crystal	symmetry	case	functional	μ_e in the photovoltaic cell [cm² V⁻¹ s⁻¹]	hole mobility μ_p in the solar cell [cm² V⁻¹ s⁻¹]
orthorhombic SiAs2	Pbam, #55	-	AMSET (on r2SCAN's bands)	905.6	397.9
stibnite Sb2S3	-	-	AMSET (on r2SCAN's bands)	30.7	10.7
Sr5Bi2Te2S6	P-3m1, #164	light: sun, lifetime: 1, gap: G0W0, bands: semilocal	AMSET (on r2SCAN's bands)	106.0	16.3
Cd4BeTe5	I-4, #82	light: 638, lifetime: 1, gap: G0W0, bands: semilocal	AMSET (on r2SCAN's bands)	452.3	54.4
AgCd2AlS4	Pmn21, #31	light: 638, lifetime: 1, gap: HSE06, bands: semilocal	AMSET (on r2SCAN's bands)	174.2	7.3
PtGeS	Pca21, #29	-	AMSET (on r2SCAN's bands)	467.8	171.2
Ti3SnO8	P2, #3	-	AMSET (on r2SCAN+U's bands)	29.8	10.6
chalcopyrite MgSiAs2	I-42d	-	AMSET (on r2SCAN's bands)	385.2	308.2